1. RuNiSi4 in R-3m: MACE-MPA-0 (machine-learned potential) lowest q = 0 optical phonon frequency ν$_{opt}$ (minus sign if imaginary) 59.26 1/cm